Calculated properties

Calculations on W substituting for Ir at the Σ5 (310)[001] symmetric tilt grain boundary in CsCl-type IrAl (substituting for Ir 1.3 Å from the boundary plane, one solute atom per 0.85 nm²) with r²SCAN (remark: not checked against measurements) yield a segregation energy E_seg (zero: solute substituting in bulk IrAl, negative: bound) of 0.29 eV.